Simulation summary

Task: estimate the DFT-PBE result for Al2GaBSb4 [P3m1].
Answer: DOS within ~0.4 eV of EF 0.070 states/eV per atom

Q: What does DFT-PBE give for SnGe2SeTe2 [P3m1]?
A: The directionally averaged hole effective mass (harmonic mean) is 0.201 mₑ, the Hill-averaged shear modulus GH is 22.11 GPa, the Young's modulus (Voigt–Reuss–Hill average) is 53.96 GPa, the elastic stiffness c11 is 81.83 GPa and the elastic stiffness c12 is 19.32 GPa.

Task: estimate the DFT-PBE result for the point defect N(Si)× in beta-trisilicon tetranitride (28-site supercell) (remark: doubtful).
Answer: total spin magnetic moment of the cell 0.498 Bohr magnetons and largest local magnetic moment (spin contribution) 0.137 Bohr magnetons

Task: estimate the HSE06@PBE result for alpha-hafnium nitride bromide.
Answer: calculated VBM–CBM gap 3.34 eV

Q: What does DFT-PBE give for a wurtzite cadmium(II) selenide(10-10) slab (thickness t = 3.8 Å)?
A: The CBM depth below vacuum is 3.93 eV.
In experiments on CdSe (P63mc), the electron affinity is 4.95 eV (approximate value).

Task: estimate the DFT-PBE result for CeNi2SiGe [I4mm].
Answer: elastic stiffness c44 52.69 GPa, Poisson's ratio νH in the Hill approximation 0.314, longitudinal wave velocity of the polycrystalline aggregate 5.161 km s⁻¹, polycrystalline transverse sound velocity 2.688 km s⁻¹ and Debye characteristic temperature from elastic data 354.3 K

Task: estimate the DFT-r2SCAN result for aluminium.
Answer: DOS within ~0.2 eV of EF 0.351 states/eV per atom and average band velocity magnitude at EF 15.38 10⁵ m/s

Task: estimate the DFT-PBE result for an AlGaInAs3(010) slab [Cm] (thickness t = 4.2 Å).
Answer: VBM depth below vacuum 5.31 eV

Q: What does DFT-PBE give for an In2ScLa3(10-10) slab [P-3m1] (thickness t = 9.6 Å)?
A: The mean nearest-neighbor separation is 3.240 Å, the vertical distance between the film's topmost and bottommost nuclei is 7.859 Å and the separation of the closest pair of atoms is 3.145 Å.

Task: estimate the PET-OMat-S (machine-learned potential) result for Mg6P3As [R-3m].
Answer: heat of formation -0.48 eV/atom

Q: What does DFT-PBEsol give for the point defect V(Ga)× in AlGaIn2N4 [I-4] (32-site supercell)?
A: The calculated energy of the lowest unoccupied state relative to the highest occupied state is 0.198 eV.

Q: What does DFT-PBE give for the (001) surface of W2MoSi6 [C222] (6.6 Å film) (remark: doubtful: it includes the strain energy of another functional's geometry)?
A: The E_surf is 2.06 J/m2.

Q: What does r2SCAN+D3(BJ) give for a two-dimensional structure of BiSbSeTe2 [P2/m] (2-layer)?
A: The mean nearest-neighbor separation is 2.998 Å, the z_max − z_min of the atomic positions is 17.43 Å and the average spacing between neighboring layers is 10.25 Å.

Task: estimate the DFT (LDA) result for a neutral Sr vacancy in fluorite SrF2 [Fm-3m] (24-atom cell).
Answer: total spin magnetic moment of the cell 2 Bohr magnetons and largest local magnetic moment (spin contribution) 0.173 Bohr magnetons

Q: What does DFT-r2SCAN give for the (100) surface of LaSH [P4/nmm] (12.2 Å film)?
A: The vertical distance between the film's topmost and bottommost nuclei is 10.54 Å and the separation of the closest pair of atoms is 2.357 Å.

Task: estimate the r2SCAN+rVV10 result for a LiNbO3-type magnesium metasilicate(11-20) slab (thickness t = 7.3 Å).
Answer: CBM depth below vacuum 2.65 eV